First-principles data

Hf5S8 (R-3m) by r2SCAN => density 7.21 g cm⁻³, formation energy ΔE$_{cp}$ relative to the most competing phases -5 meV per atom, Fermi-level density of states 0.31 per eV per atom
Cu2 Li1 Mn6 Te9 (P3m1) by r2SCAN => density 6.04 g cm⁻³, formation energy ΔE$_{cp}$ relative to the most competing phases 72 meV per atom, cohesion energy 3.19 eV per atom, Fermi-level density of states 0.49 per eV per atom
Bi1 La6 Mg23 (Fm-3m) by r2SCAN => density 3.33 g cm⁻³, formation energy ΔE$_{cp}$ relative to the most competing phases -4 meV per atom, cohesion energy 2.38 eV per atom, Fermi-level density of states 0.61 per eV per atom
Be3PdTe4 (P-4m2) by r²SCAN+rVV10 => density 5.72 g cm⁻³, formation energy ΔE$_{cp}$ relative to the most competing phases 48 meV per atom, cohesion energy 3.66 eV per atom